Simulation summary

Task: estimate the DFT (PBEsol) result for YSc2AlN4 [P1, triclinic].
Answer: length of lattice vector a 5.520 Å, cell length b 6.373 Å, c lattice constant 6.407 Å, mass per unit volume 4.717 g/cm3 and average nearest-neighbor distance ⟨dNN⟩ 2.121 Å

Q: What does DFT (PBEsol) give for La4MnFe3Si4 [P-4m2] (+4.5% biaxial strain in the (110) plane)?
A: The V/N is 20.7 A^3/atom.